Simulation summary

[PBE+D3(BJ)] cinnabar (mercury(II) sulfide), -1% biaxial strain in the (0001) plane: lattice strain perpendicular to the (0001) planes = 0.676 %
[PBEsol] Mg7Li in P-6m2, +1% biaxial strain in the (0001) plane: lattice strain perpendicular to the (0001) planes = -0.361 %
[r2SCAN] NiMgKO6I in P312, +3.6% biaxial strain in the (0001) plane: lattice strain perpendicular to the (0001) planes = -0.688 %
[PBEsol] TaScP2 in P-3m1, +3% biaxial strain in the (0001) plane: lattice strain perpendicular to the (0001) planes = -2.431 %
[PBE] Mo2CrVN4 in P-3m1, -3.6% biaxial strain in the (0001) plane (remark: doubtful): lattice strain perpendicular to the (0001) planes = 1.888 %
[PBEsol] Ti6AlSiC4 in P-6m2, +1% biaxial strain in the (0001) plane: lattice strain perpendicular to the (0001) planes = -0.528 %
[PBEsol] Al2YLaS6 in R32, -1.2% biaxial strain in the (0001) plane: lattice strain perpendicular to the (0001) planes = 1.177 %
[PBEsol] Ge7Sn in P3m1, +1% biaxial strain in the (0001) plane: lattice strain perpendicular to the (0001) planes = -0.479 %